{"formula": "V2Mo3Cr4(10-10) surface", "sg": "P-3m1", "case": "d_slab = 7.3 Å", "xc": "HSE06", "calculated energy band gap [eV]": 0.00}
{"formula": "Ti2SnN(11-20) surface", "sg": "R3m", "case": "d_slab = 4.6 Å", "xc": "HSE06", "remark": "doubtful: it includes the strain energy of another functional's geometry", "γ_surf [J/m²]": 1.56}
{"formula": "Na2ZnCl2Br2", "sg": "Cmmm", "xc": "WC", "calculated energy band gap [eV]": 3.60}
{"formula": "Mo4Se3Te5", "sg": "Pm", "case": "point defect Br_Se (site 1 of 3), 1 of 6 replaced", "xc": "vdW-DF-C09", "calculated maximum gap around the Fermi energy [eV]": 0.483, "calculated E_gap (HOMO-LUMO) [eV]": 0.000}
{"formula": "Ge6Si5C", "sg": "Pm", "case": "point defect As_Si (site 2 of 5), 1 of 10 replaced", "xc": "LDA", "remark": "doubtful: it includes the strain energy of another functional's geometry", "ΔE_sub [eV]": 0.21}
{"formula": "ScIrCoIn", "sg": "F-43m", "case": "(110) surface, 4.4 Å film", "xc": "r2SCAN+rVV10", "γ_surf [J/m²]": 1.62}
{"formula": "Ca2Zn4InGa3", "sg": "P-4m2", "case": "point defect Sn_In, 1 of 4 replaced", "xc": "r2SCAN+D3(BJ)", "remark": "doubtful", "ΔE_sub [eV]": 0.10}
{"formula": "Hf4Ni3P8", "sg": "P-4m2", "case": "Se substituting for P (site 3 of 4), 6.25% Se", "xc": "optB88-vdW", "electronic DOS in a window of about ±0.4 eV centered on the Fermi energy [states/eV per atom]": 0.425}
{"formula": "δ-WN", "sg": "P-6m2", "case": "point defect F_N, 5.56% F doping", "xc": "r2SCAN", "remark": "doubtful: the result may have an error that comes from the set-up or the analysis", "mean dopant–neighbour distance over the 6 closest atoms [Å]": 2.381}
{"formula": "Ba5Au2Ga", "sg": "I4/mcm", "case": "neutral Ba vacancy (8-fold site), 32-atom cell", "xc": "r2SCAN+D4+SOC", "electronic DOS in a window of about ±0.4 eV centered on the Fermi energy [states/eV per atom]": 0.945}
{"formula": "skutterudite IrP3", "sg": "Im-3", "case": "As substituting for P, 1 in 24", "xc": "r2SCAN+rVV10+SOC", "ΔE_sub [eV]": 0.50}
{"formula": "TaTi3Mo2Pt2", "sg": "I4mm", "xc": "HSE06", "ΔH_f [eV atom⁻¹]": -0.65}